Calculated properties

In2AlAs3 [Imm2], (010) surface, 18.9 Å film / HSE06@PBE / electron affinity (EA): 3.93 eV
USb2O6 [C2/m], atomically thin sheet, 2 layers / r2SCAN+D3(BJ) / electron affinity (EA): 4.32 eV
HfTeHI [R3m], sheet, 2 layers / HISS+SOC (remark: doubtful) / electron affinity (EA): 2.15 eV
copper indium sulfide, (010)-oriented film, about 8 Å thick (on the ordered crystal's own axes), with Te for the outermost S / HSE / electron affinity (EA): 3.89 eV
Pb2GeBr6 [P-31m], sheet, 1 layer / DFT-LDA / electron affinity (EA): 4.56 eV
SnSSe [C2/c], atomically thin sheet, 1 layer / HISS / electron affinity (EA): 5.04 eV
Ga2Mg2S2Se3 [P-3m1], atomically thin sheet, 1 layer / rVV10 / electron affinity (EA): 4.39 eV
BaBF5 [Pmn21], (100) surface, 5.0 Å film / GGA-PBEsol / electron affinity (EA): 1.74 eV
calcium carbonate-IIIb(100) [P-1], 8.7 Å film / r²SCAN / electron affinity (EA): 0.73 eV
ordered Mg0.75Zn0.25O(100) [P4/nmm], 7.5 Å film / r2SCAN+rVV10 / electron affinity (EA): 2.98 eV
Bi2Sb4Se3Te6 [Cm], sheet, 2 layers / TM (remark: doubtful) / electron affinity (EA): 4.50 eV
aluminium chloride, point defect Pb_Al in a sheet, 1 in 8 / r2SCAN+rVV10 / electron affinity (EA): 6.63 eV
calcium iodide [R-3m], atomically thin sheet, 1 layer / HSEsol / electron affinity (EA): 2.48 eV
BeCN2, (100)-oriented film, about 9 Å thick (on the ordered crystal's own axes), with Si for the outermost C / DFT-LDA / electron affinity (EA): 4.87 eV
Ga4BP4Sb, (11-20)-oriented film, about 8 Å thick (on the ordered crystal's own axes) / MS-PBEl / electron affinity (EA): 4.21 eV
ordered Rb0.5K0.5C(010) [Pnma], 11.4 Å film / r2SCAN+D3(BJ)-ATM / electron affinity (EA): 0.47 eV